Simulation summary

Crystal, Space group, Functional, Remark, Result
zinc silicon nitride (ZnSiN2), "P3m1, #156", PBE, doubtful, static ε_r 11
Au2SiS3, Cc, PBE, doubtful, harmonic mean of the directional hole effective masses 0.827 m₀